Simulation summary

tetragonal NiTcLaSi2 (I-4m2); r²SCAN; resistivity times mean free path along worst axis 18.9 ×10⁻¹⁶ Ω m²
tetragonal In2PdIrBa (P4/nmm); r²SCAN; absorption of a small sphere in water (400 to 700 nm) 25 μm²/μm³; absorption of a small sphere in water (700 to 1350 nm) 6.1 μm²/μm³
monoclinic Pu2ThCe3P6 (C2/m); r²SCAN; magnetic moment 0.0 μB per atom
tetragonal MnWNb2 (P4/mmm); r²SCAN; reflectance (450 nm) 57 %; reflectance (550 nm) 59 %; reflectance (633 nm) 62 %; reflectance (650 nm) 62 %
trigonal Cu3FrS2 (P-3m1); r2SCAN+rVV10; bulk modulus 21 GPa
cubic Cr4MnCdS8 (F-43m); r²SCAN; electrons per atom (filled shells, S 3p) 4.8; band centre from the valence band top (filled shells, S 3p) -3.04 eV
rhombohedral Bi2PtSe (R-3m); r2SCAN+rVV10; plasma frequency 7.26 eV; rms Fermi velocity 11.0 ×10⁵ m/s; resistivity times mean free path 10.7 ×10⁻¹⁶ Ω m²; lowest plasma frequency 7.24 eV; highest plasma frequency 7.27 eV; resistivity times mean free path along best axis 10.4 ×10⁻¹⁶ Ω m²
Ta5In (Cmmm); r²SCAN; states at the Fermi level 0.87 per eV per atom
Y4MgZn (P4/mmm); r²SCAN; magnetic moment 0.0 μB per atom
rhombohedral PdIr2RuLa6 (R3); r²SCAN; nearest neighbours (La–Ru) 2.82 Å; nearest neighbours (La–Ir) 2.91 Å; nearest neighbours (La–Pd) 2.98 Å
hexagonal Zr4PN2S (P-6m2); r²SCAN; unscreened plasma energy of free electrons 4.44 eV; least unscreened plasma energy over polarisations 3.33 eV; lowest plasmon 20.09 eV; plasmonic quality −ε1/ε2 at 633 nm 0.12; sunlight absorbed by an opaque piece 43 %; daylight through a 10 nm film 26 %
rhombohedral GaNaCs2F6 (R-3m); r²SCAN; electron effective mass 0.51 electron masses
rhombohedral Al3AgTi2 (R-3m); r²SCAN; colour CIELAB (L*) 77; colour CIELAB (a*) 0.00; colour CIELAB (b*) 6; colour CIELAB (C*) 6
orthorhombic Ga2Mg5Ca (Immm); r²SCAN; plasma frequency 4.67 eV; rms Fermi velocity 7.37 ×10⁵ m/s; resistivity times mean free path 17.3 ×10⁻¹⁶ Ω m²; lowest plasma frequency 4.48 eV; highest plasma frequency 4.97 eV; resistivity times mean free path along best axis 15.3 ×10⁻¹⁶ Ω m²
rhombohedral CaSr3Br8 (R-3m); r2SCAN+rVV10 shifted to the HSE06 gap; refractive index at 589 nm (across c) 1.79; refractive index at 589 nm (along c) 1.76
tetragonal GaAg4 (I4/m); r²SCAN; permittivity at 633 nm (ε1) -16; permittivity at 633 nm (ε2) 9.1
orthorhombic CuPt2Y2 (Immm); r²SCAN; electrons per atom (filled shells, Y 4d) 2.0; band centre from the Fermi level (filled shells, Y 4d) -2.89 eV; electrons per atom (filled shells, Pt 5d) 9.0; band centre from the Fermi level (filled shells, Pt 5d) -3.80 eV; electrons per atom (filled shells, Cu 3d) 9.7; band centre from the Fermi level (filled shells, Cu 3d) -2.76 eV
Th2N2Se (P-3m1); r²SCAN; distance to the next valence band 0.71 eV
Tl4Sn5S12 (P-1); r2SCAN+rVV10 shifted to the HSE06 gap; calculated onset above band gap 0.30 eV; onset of direct absorption at 10 per μm 2.91 eV; direct absorption at 589 nm 0.00 per μm; efficiency of an ideal solar cell 0.5 μm thick by direct absorption 13.4 %
orthorhombic SbP2O6 (Cmcm); r²SCAN; wavelength (dip in reflectance) 630 nm; reflectance (dip in reflectance) 8 %
Sr2Pd3Si (R-3m); r²SCAN; formation energy -0.7 eV per atom
tetragonal Ag2MgBa5 (I4/mcm); r²SCAN; magnetisation 0.00 T; spin polarisation at Fermi level -31 %
monoclinic Sn4In4Mg3 (C2/m); r²SCAN; nearest neighbours (In–Sn) 3.07 Å; nearest neighbours (Mg–Mg) 3.12 Å; nearest neighbours (Mg–Sn) 3.12 Å
Sc6As3SeS2 (C2/m); r²SCAN; absorption of a small sphere in water (400 to 700 nm) 13 μm²/μm³; absorption of a small sphere in water (700 to 1350 nm) 19 μm²/μm³